First-principles data

RbNaO(100) (space group P4/nmm, no. 129) (6.1 Å thick) was studied in DFT (r2SCAN), where its valence band maximum below the vacuum level equals 2.48 eV.

Within hybrid DFT (HSE06), the (010) surface of Ag2AuGaF6 (space group C2/m) (12.8 Å film) is found to have a calculated smallest valence-to-conduction band gap at the same k-point of 3.229 eV.

A neutral scandium-site vacancy (site 2 of 2) in Mg₃Sc₆O (space group R-3m, no. 166) (40-atom supercell, referenced to the pure elements) was studied in MACE-MPA-0 (machine-learned potential), where its ΔE_f equals 1.24 eV.

Within DFT (r2SCAN), the (100) surface of WRu3 (space group I4/mmm) (9.5 Å film) is found to have a ⟨d_NN⟩ of 2.612 Å, a z_max − z_min of the slab's atomic positions of 7.710 Å and a shortest interatomic contact of 2.560 Å.

La₂RuRh₃Si₂P₂ (space group C2, no. 5) was studied in MACE-MPA-0 (machine-learned potential), where its atomic volume equals 17.2 A^3/atom.

Ni₅Si₂(110) (space group Cccm, no. 66) (10.0 Å thick) was studied in HSE03, where its WF equals 4.82 eV.

The (11-20) surface of ScZrSnC (space group P-6m2) (6.7 Å film) was studied in DFT (LDA), where its WF equals 3.34 eV.

Within hybrid DFT (HSE06), CaMgTi2O6 (space group Pmn21) is found to have an average nearest-neighbor distance around Mg (CN = 8) of 2.344 Å.

Within DFT (PBEsol), germanium-site tin (3-fold site) in LaPtGe₂ (space group P2₁/m, no. 11) (1 in every 16 substituted) is found to have a D(E) averaged from about 0.4 eV below to about 0.4 eV above E_F of 0.393 states/eV per atom.

Within r2SCAN+SOC, a neutral gallium-site vacancy (site 3 of 3) in Ca₄MgGa₃ (space group P4/mmm, no. 123) (calculated in a cell of 32 atoms) is found to have a D(E) averaged from about 0.4 eV below to about 0.4 eV above E_F of 0.496 states/eV per atom.

A neutral selenium-site vacancy (next to 4 Pb and 2 Sn) in PbSnSe₂ (space group P-1, no. 2) (calculated in a cell of 32 atoms) was studied in DFT (PBEsol), where its calculated HOMO-LUMO energy gap ΔE_HL equals 0.000 eV.

Titanium-site indium in Ti₂Ag (space group I4/mmm, no. 139) (1 in every 18 substituted) was studied in DFT (r2SCAN), where its D(E) averaged from about 0.4 eV below to about 0.4 eV above E_F equals 0.699 states/eV per atom.

Within SevenNet-l3i5 (machine-learned potential), a neutral germanium-site vacancy (site 2 of 2) in 4H-germanium carbide (carbon-rich, 32 atoms/cell) is found to have a ΔE_f of 6.34 eV.

Within DFT (LDA), PdIn₄(101) (space group P4/nbm, no. 125) (6.4 Å thick) is found to have a WF of 4.37 eV.

Ag₄Ga₄TeSSe₆ (space group P1, no. 1) was studied in DFT (LDA) (remark: doubtful: it includes the strain energy of another functional's geometry), where its formation energy referenced to the P1 phases of Ag₂Ga₂SSe₃ and Ag₂Ga₂TeSe₃ equals -10.94 meV/atom.

Within vdW-DF-cx, tin-site manganese (site 1 of 2) in SnGe (space group P-4m2, no. 115) (1 in every 16 substituted) (remark: doubtful: it includes the strain energy of another functional's geometry) is found to have a substitutional energy of 1.60 eV.

Rhodium-site cobalt in V₆RhPt (space group Pm-3, no. 200) (1 in every 4 substituted) was studied in hybrid DFT (HSE06), where its substitutional energy equals 1.66 eV.

A neutral gallium-site vacancy (next to 4 Sb) in Ga₃Al₄P₃Sb₄ (space group Cm, no. 8) (calculated in a cell of 42 atoms) was studied in DFT (PBEsol), where its average outward displacement of the defect's nearest neighbors equals -0.419 Å and its largest atomic shift in the host crystal equals 0.476 Å.

Within hybrid DFT (HSE06), aluminum-site gallium (next to 2 Ir and 6 Rh) in IrRh₅Al₆ (space group C2/m, no. 12) (1 in every 18 substituted) is found to have a D(E) averaged from about 0.4 eV below to about 0.4 eV above E_F of 0.218 states/eV per atom.

Within DFT (r2SCAN), tellurium-site chlorine (site 7 of 8) in Cd₃Zn₅Te₈ (space group P1, no. 1) (1 in every 16 substituted) is found to have a lattice parameter a of 4.411 Å, a lattice parameter b of 9.989 Å, a length of lattice vector c of 11.71 Å, a doped-site bond distance d_avg, averaged over the 4 nearest neighbours of 2.698 Å and a volume change per atom of -0.405 %.

Sr₂Cu₂CoO₂S₂(100) (space group I4/mmm, no. 139) (3.8 Å thick) was studied in PBEsol+DMFT, where its calculated band-gap energy equals 0.00 eV.

Within DFT (PBEsol), a neutral selenium-site vacancy in LaYSeS (space group R3m, no. 160) (28-atom supercell, referenced to the pure elements) is found to have a ΔE_f of 4.26 eV.

A neutral arsenic-site vacancy (site 2 of 4) in Ga₅Al₃As₄Sb₄ (space group Cm, no. 8) (32-atom supercell, referenced to the pure elements) was studied in hybrid DFT (HSE06) (remark: doubtful: it includes the strain energy of another functional's geometry), where its ΔE_f equals 3.59 eV.

Within DFT (r2SCAN), Pb2HfZr5O14 (space group Pm) is found to have a ΔH_f of -3.31 eV per atom.